Simulation summary

At the r2SCAN level, interstitial F at the coincidence interface of C54 TiSi2(001) with Ta-terminated WC-type TaN(0001) (one solute atom per 1.38 nm², matched at 7:19 surface cells, rotated by 4.2°, TaN strained by -1.2% and -1.8%, with a the shortest axis and c the longest) (remark: not checked against measurements; an idealized interface, with no sites tried inside the TaN; the host has moments that may be an artifact; the conductor would break within itself first) shows a free-surface segregation energy from an interstitial site in bulk TiSi2 (negative if bound) (solute on the TiSi2 fracture surface) of -4.66 eV.
According to B3LYP-D4/C-PCM with no outer waters, MnF4²⁻ (aq) (tetrahedral, sextet) has a zero-point energy of 12.0 kJ/mol, a harmonic wavenumber of the symmetric stretch of the bonds to Mn of 404 cm-1 and a coordination number of Mn of 4.
According to harmonic transition-state theory on r²SCAN+rVV10//rev-vdW-DF2, the reaction SiH2OC(CH3)(CHC(CH3)(O))* → SiHOC(CH3)(CHC(CH3)(O))* + H* on Sc/Si-terminated ScSi(010) (axes c < a < b) (remark: the same calculation in rev-vdW-DF2 missed its lab check on barriers; the program warned about an electronic state; the barrier may be too low, as DFT didn't follow the whole path) has a log10 of the forward rate constant in s⁻¹ (200 °C) of 8.7, a log10 of the forward rate constant in s⁻¹ (300 °C) of 9.4, a log10 of the forward rate constant in s⁻¹ (400 °C) of 9.9 and a log10 of the backward rate constant in s⁻¹ (300 °C, per site at unit coverages) of 6.5.
According to ωB97M-V//r²SCAN+rVV10, the reaction O-H* + Zr(NMe2)4 → O-Zr(NMe2)3* + HNMe2 (Zr(NMe2)4 = tetrakis(dimethylamido)zirconium) on hydroxylated m-ZrO2(-111) with 4.5 bridging OH/nm² (1.33 nm² cell) (remark: r2SCAN+rVV10 missed its lab check on barriers; a lower path may exist) has a transition-state energy (relative to the separated reactants) of -2.71 eV.
According to r²SCAN-D4/SMD//B3LYP-D4, the aqueous cleavage of the Ge-Si bond of Ge(SiH3)(OH)2-SiH3 (a cluster model of SiGe) by water (helped by F⁻) (3 further explicit waters, etchant at 1 mol/L, associative path) (remark: this method missed its lab check) has a Gibbs energy of the reactant complex relative to the separated reactants (25 °C) of 9.3 kJ/mol, a Gibbs energy of the first transition state relative to the separated reactants (Ge-O forms and 3 H transfers, 25 °C) of 66.4 kJ/mol, a Gibbs energy of the first intermediate relative to the separated reactants (adduct, 25 °C) of 65.2 kJ/mol, a Gibbs energy of the second transition state relative to the separated reactants (Ge-Si breaks, 25 °C) of 125.1 kJ/mol, a Gibbs energy of the second intermediate relative to the separated reactants (with the bond broken and a new group on the center, 25 °C) of 119.1 kJ/mol and a Gibbs energy of the product complex relative to the separated reactants (25 °C) of -12.6 kJ/mol.
At the HSE06-D3(BJ)//r²SCAN+rVV10 level, MoO2Cl2 adsorbed on a full inhibitor layer of butylphosphonic acid (bound by BuPO3H2 + OH* → PC4H10O3* + H2O; 3.4 per nm²) on OH-terminated amorphous SiO2 (4.1 OH nm⁻²) (1.45 nm² cell) (remark: not checked against measurements; includes a rearrangement of the surface; one patch of a glass that a learned potential made; the slab has a lower form) shows a molecular adsorption energy (negative if bound) of -0.84 eV.
According to optB88-vdW//rev-vdW-DF2, the reaction CoH(PF3)3* → CoH(PF3)2* + PF3* on Co/Si-terminated CoSi(100) (remark: the same calculation in rev-vdW-DF2 missed its lab check) has an activation barrier from the adsorbed reactant of 0.36 eV.
According to ωB97M-V//ωB97X-D3(BJ), the dissociation of gaseous HCNH⁻ into NH and CH⁻ (parent molecule: iminomethyl radical) (remark: not checked against measurements) has a dissociation energy at 0 K of 6.16 eV.
At the r2SCAN level, the S atom occupying a grain-boundary interstice in hcp Ru, asymmetric 70° boundary, (10 -6 -4 1)/(8 -6 -2 -9) (site ranked 3 of 76 from the most stable by a learned potential, 0.99 solute atoms per nm²) (remark: not checked against measurements) shows a segregation energy from its most stable site in bulk Ru (negative if bound) of -2.73 eV.
According to RPBE on rescaled rev-vdW-DF2 geometries, the Ta_Ir defect 4.4 Å below the Ir(111) surface (remark: the same calculation in rev-vdW-DF2 missed its lab check on pure metals) has a substitution energy (Ta taken from solid Ta, Ir returned to solid Ir) of -2.19 eV.
According to HSE06 on r²SCAN geometries, an O atom (bonded to 3 Ga; 2.78 Å from the defect) at an O vacancy (charge +2; the missing O was bonded to 2 In and 1 Ga; nearest metals Ga at 2.1 Å, In at 2.4 Å, In at 2.7 Å, Ga at 3.0 Å and Ga at 3.4 Å) in amorphous In-Ga oxide (In:Ga = 1:2) (remark: such values missed their lab check; a learned potential made the glass) has a quadrupole coupling C_Q of ¹⁷O of 6.25 MHz.
At the rev-vdW-DF2 level, Si in place of one Al atom 2.2 Å below the Al/Ir-terminated IrAl(110) surface (remark: this method missed its lab check on pure metals) shows a substitution energy (Si taken from solid Si, Al returned to solid Al) of 0.62 eV and a segregation energy (from the like site 4.4 Å deep, negative if this site is favored) of -0.35 eV.